With r²SCAN+U, we obtain for NbNi2O6Sc in No. 129 a ΔHf of -2.3 eV per atom.